DFT results

Task: estimate the r2SCAN+D3(BJ) result for a neutral Vac_Se center (site 1 of 4) in Bi3Sb3Se4S2 [P3m1, #156] (36 atoms per supercell, pure elements as reference).
Answer: formation energy E_f 1.47 eV

Q: What does DFT-r2SCAN give for a neutral Vac_K center in FeKSe2 [C2/c, #15] (32 atoms per supercell, pure elements as reference)?
A: The formation energy E_f is 3.29 eV.

Task: estimate the DFT (LDA) result for a neutral Mg_i center in MgO (magnesium oxide) [P4_2/mnm, #136] (32-atom supercell, Mg-rich conditions).
Answer: formation energy E_f 2.48 eV

Q: What does AM05 give for a neutral Vac_Ge center (site 3 of 4) in Ge2Si [C2/m, #12] (36-atom supercell, Si-rich conditions) (remark: doubtful: it includes the strain energy of another functional's geometry)?
A: The formation energy E_f is 2.61 eV.

Task: estimate the DFT-PBEsol result for a neutral C interstitial in RuCuAl4 [I422] (24-atom cell, from the pure elements).
Answer: formation energy E_f 0.73 eV

Task: estimate the rev-vdW-DF2 result for a neutral Vac_Sb center in GeBiSbSe4 [R3m, #160] (28 atoms per supercell, pure elements as reference).
Answer: formation energy E_f 1.56 eV

Task: estimate the PET-MAD-S 1.6 (machine-learned potential) result for a neutral Vac_Mo center (site 1 of 2) in ordered W0.5Mo0.5N [P3m1, #156] (32 atoms per supercell, pure elements as reference).
Answer: formation energy E_f -0.25 eV

Task: estimate the DFT-r2SCAN result for a neutral Cu_i center in Al2GaPAs2 [Cm, #8] (36 atoms per supercell, pure elements as reference).
Answer: formation energy E_f 2.24 eV

Q: What does MACE-MPA-0+D3(BJ) (machine-learned potential) give for a neutral O interstitial in wurtzite InN [P63mc] (36-atom cell, In-rich)?
A: The formation energy E_f is 0.41 eV.

Task: estimate the DFT-PBEsol result for a neutral Vac_Cd center in Cu3Au-type CdPt3 (32-atom supercell, Pt-rich conditions).
Answer: formation energy E_f 1.26 eV

Task: estimate the MACE-MPA-0 (machine-learned potential) result for a neutral Vac_Sc center (5-fold site) in Y2Sc4O9 [R3, #146] (60 atoms per supercell, pure elements as reference).
Answer: formation energy E_f 9.83 eV

Q: What does DFT-PBE give for a neutral Vac_Si center in stishovite (silica) (24-atom supercell, Si-rich conditions) (remark: doubtful: it includes the strain energy of another functional's geometry)?
A: The formation energy E_f is 13.53 eV.

Task: estimate the DFT-PBE result for a neutral C interstitial in WRu3O8 [P2/m] (24-atom cell, from the pure elements).
Answer: formation energy E_f 3.39 eV

Q: What does DFT (LDA) give for a neutral Vac_Cu center in chalcopyrite copper gallium diselenide (32 atoms per supercell, pure elements as reference) (remark: doubtful: it includes the strain energy of another functional's geometry)?
A: The formation energy E_f is 0.42 eV.

Q: What does SevenNet-0 (machine-learned potential) give for a neutral Vac_Rb center (next to 1 As, 3 P and 7 Rb) in ordered Rb3P0.5As0.5 [P-6m2, #187] (24 atoms per supercell, pure elements as reference)?
A: The formation energy E_f is 0.14 eV.

Q: What does rev-vdW-DF2 give for a neutral Mo_i center in molybdenite (molybdenum disulfide) [P6_3/mmc, #194] (24-atom supercell, S-rich conditions)?
A: The formation energy E_f is 5.38 eV.